Computed values

low-density a-InGaZnO4 (ρ = 5.24 g/cm³), O atom (bonded to 1 In, 1 Ga and 1 Zn; 2.11 Å from the defect) at an O vacancy (charge +2; the missing O was bonded to 2 In, 1 Ga and 1 Zn; nearest metals Zn at 1.9 Å, Ga at 2.0 Å, In at 2.3 Å, In at 3.1 Å and In at 3.6 Å); DFT (r2SCAN) (remark: such values missed their lab check; a learned potential made the glass; includes a lasting rearrangement of the glass); ¹⁷O quadrupolar coupling constant C_Q 4.56 MHz; EFG asymmetry parameter η 0.57
amorphous mixed oxide of indium, gallium and zinc in the atomic proportions 3:1:1, O atom (bonded to 2 In and 2 Zn at 1.96 to 2.18 Å), quenched, defect-free, sample ID 2; r2SCAN with semicore states (remark: such values missed their lab check; a learned potential made the glass); ¹⁷O quadrupolar coupling constant C_Q -3.29 MHz
amorphous Ga-Zn oxide (Ga:Zn = 1:2), O atom (bonded to 1 Ga and 2 Zn at 1.81 to 1.95 Å) (the higher in coupling of 2 such), defect-free, quenched sample 1; LAK on r2SCAN geometries (remark: such values missed their lab check; a learned potential made the glass); ¹⁷O quadrupolar coupling constant C_Q 4.38 MHz
amorphous oxide of In and Ga in the atomic ratio 1:1, O atom (bonded to 3 In and 1 Ga; to 3 In without the defect; 3.60 Å from the defect) at an O vacancy (charge 0; the missing O was bonded to 1 In and 2 Ga; nearest metals Ga at 1.6 Å, In at 2.2 Å, Ga at 3.1 Å, Ga at 3.7 Å and In at 3.8 Å); LAK on r2SCAN geometries (remark: such values missed their lab check; a learned potential made the glass); ¹⁷O quadrupolar coupling constant C_Q -4.03 MHz
amorphous oxide of In and Zn in the atomic ratio 1:5, O atom (bonded to 1 In and 3 Zn; 3.99 Å from the defect) at interstitial H (charge -1; as a hydroxyl; nearest metals In at 2.3 Å, Zn at 2.4 Å, Zn at 2.5 Å, Zn at 2.5 Å and Zn at 2.6 Å); DFT (r2SCAN) (remark: such values missed their lab check; a learned potential made the glass; metals trap two of the electrons, and in HSE06 such forms are almost never as stable as charge +1; the sign means little, as η is near 1); ¹⁷O quadrupolar coupling constant C_Q 1.99 MHz; EFG asymmetry parameter η 0.93
amorphous mixed oxide of indium, gallium and zinc in the atomic proportions 1:1:2, O atom (bonded to 1 In and 3 Zn at 1.90 to 2.24 Å), quenched, defect-free, sample ID 4; r2SCAN with semicore states (remark: such values missed their lab check; a learned potential made the glass); ¹⁷O quadrupolar coupling constant C_Q 3.27 MHz
amorphous oxide of Ga and Zn in the atomic ratio 5:1, O atom (bonded to 2 Ga and 1 Zn; 2.85 Å from the defect) at interstitial H (charge -1; as a hydroxyl; nearest metals Ga at 2.6 Å, Zn at 2.7 Å, Ga at 3.1 Å, Ga at 3.2 Å and Ga at 3.3 Å); DFT (r2SCAN) (remark: such values missed their lab check; a learned potential made the glass; metals trap two of the electrons, and in HSE06 such forms are almost never as stable as charge +1; includes a lasting rearrangement of the glass); ¹⁷O quadrupolar coupling constant C_Q 6.62 MHz; EFG asymmetry parameter η 0.35
amorphous oxide of In and Zn in the atomic ratio 1:3, O atom (bonded to 1 In and 3 Zn; 3.25 Å from the defect) at interstitial H (charge +1; as a hydroxyl; nearest metals Zn at 2.2 Å, Zn at 2.3 Å, In at 2.7 Å, In at 2.8 Å and Zn at 2.9 Å); HSE06 on r2SCAN geometries (remark: such values missed their lab check; a learned potential made the glass); ¹⁷O quadrupolar coupling constant C_Q -1.54 MHz